Within r²SCAN, neutral antisite Cu on the Pd sublattice (site 1 of 5) in tetragonal CuPd14Mn [P4/mmm] (32-atom simulation cell, with respect to the elemental phases) is found to have a formation energy of -0.12 eV.
A neutral Ta-site vacancy (site 1 of 3) in triclinic Mo8WTa3 [P1] (24-atom simulation cell, with respect to the elemental phases) was studied in r2SCAN+SOC (remark: doubtful: it includes the strain energy of another functional's geometry), where its formation energy equals 4.43 eV.
A neutral H-site vacancy in monoclinic AgHS [C2/m] (24-atom simulation cell, with respect to the elemental phases) was studied in GGA-PBEsol, where its formation energy equals 0.76 eV.
Within LDA, a neutral Ge vacancy (site 3 of 3) in SnGe3SeTe3 [R3m] (32-atom cell, from the pure elements) (remark: doubtful: it includes the strain energy of another functional's geometry) is found to have a formation energy of 0.99 eV.